clean (101̄0) surface of β-Si₃N₄, surface Si atom (bonded to 3 N; 0.1 Å below the adsorbate-free surface's top heavy atom; one of 2 alike) beside reacted SiH4 (split into SiH3 (on N) and H (on Si)), coverage 0.76 per nm²; r2SCAN ΔSCF on r2SCAN+rVV10 geometries (remark: its lab check passed, but had no case like this; other products may be lower); BE(Si 2p3/2) relative to E_vac of the surface prior to adsorption (single-line experimental calibration): 108.43 eV; Si 2p3/2 core-level shift with respect to the substrate line: 1.04 eV; initial-state contribution to the Si 2p3/2 core-level shift relative to the substrate peak: 1.03 eV; core-hole screening contribution to the Si 2p3/2 BE shift relative to the substrate signal: 0.01 eV
clean GaAs(110) surface, Si atom (in Cl5Si2; bonded to 3 Cl and Si) of reacted Si2Cl6 (split into Cl5Si2 (on As) and Cl (on Ga)), coverage 0.74 per nm²; PBEsol ΔSCF on r2SCAN+rVV10 geometries (remark: its lab check passed, but had no case like this; other products may be lower); BE(Si 2p3/2) relative to E_vac of the surface prior to adsorption (single-line experimental calibration): 107.67 eV